Computed values

With optB88-vdW//rev-vdW-DF2, we obtain for SiBr3N(CH3)2* → N(CH3)2* + SiBr3* on the Mo/Si-terminated tetragonal MoSi2(110) surface (remark: not checked against measurements; an adsorbate has partly split) a reaction energy relative to isolated adsorbed species, without coadsorbate interactions of -0.11 eV.

Calculations on 2H-WSe2 (P63/mmc) with 6.25% of the Se atoms replaced by F (2.0×10²¹ cm⁻³) (layered bulk, q = 0 dopants in a periodic supercell, cell fixed at the host r2SCAN+rVV10 lattice, dopant site m, spin-orbit coupling not included) with TASK on r2SCAN+rVV10 geometries (remark: not checked against measurements; another form is close in energy, and other methods may prefer it; other states lie between the host-like edges) yield a computed bandgap shift upon doping, measured between the host-like band edges of 0.080 eV.

With ωB97X-D3(BJ), we obtain for the transition state of the gas-phase protolysis Cu(P(CH3)3)Cp + HCOOH → Cu(P(CH3)3)(HCOO) + CpH (singlet path) an interatomic distance R(H-C) of the incipient bond of 1.37 Å and a Mayer bond order of the forming H-C bond of 0.48.

With r2SCAN, we obtain for the scandium–magnesium complex (ScGa–MgGa) in wurtzite gallium(III) nitride (q = -1) a mean Bader charge per atom for 2 Ga atoms lying 4.0 Å from the defect center of 1.60 e, a mean Bader charge per atom for 2 Ga atoms lying 4.2 Å from the defect center of 1.61 e, a net Bader charge of one nitrogen atom located 4.6 Å from the centre of the defect of -1.63 e and a mean Bader charge per atom for 2 Ga atoms lying 4.6 Å from the defect center of 1.61 e.

Calculations on an O atom (bonded to 4 In at 2.10 to 2.28 Å) in amorphous In2O3 (defect-free, quenched sample 6) with r2SCAN with semicore states (remark: such values missed their lab check; a learned potential made the glass) yield a ¹⁷O quadrupolar coupling constant C_Q of -2.47 MHz.

Calculations on N on O's site in α-SnO (P4/nmm) (charge -1, S4 but nearly D2d symmetry) with RPBE at r2SCAN's lattice yield a mean N–Sn distance (defect N to 4 Sn neighbours) of 2.188 Å.

Calculations on the reaction Se-Se + HF → Se-F + H-Se of one molecule with one Se-Se bond in As2Se3 glass (site-averaged over 3 representative bonds) with PBE0-D3(BJ) on r2SCAN+rVV10 geometries (remark: barely checked against measurements; a learned potential made the glass; probably about 0.2 eV too low, to judge by coupled cluster on molecules; many such bonds gave no path; at some sites the attacked bond doesn't fully break) yield an E(TS) − E(free molecule) − E(empty glass) of 2.04 eV and an energy barrier relative to the most stable pre-reaction complex at the bond of 2.34 eV.

With DD-r2SCAN, we obtain for a mercury-on-titanium substitution (HgTi) in rutile titania (P42/mnm, #136) (total magnetic moment 1 μB for q = -1 and 0 μB for q = -2) (remark: one charge is never the lowest (negative U); depends on the cell's size; the host also self-traps holes; such values missed their lab check) a vertical valence-band-to-defect transition energy, initial charge -1 of 1.73 eV.